Compound & Space group & Functional & Result \\
\hline
C$_{14}$H$_{9}$CuNO$_{5}$ & P2$_{1}$ & HSE & computed smallest direct gap 3.86 eV \\
Na2Nb3Cl9 & C2/m & HSE & computed smallest direct gap 1.48 eV; computed E$_{g}$ (with SOC) 1.45 eV \\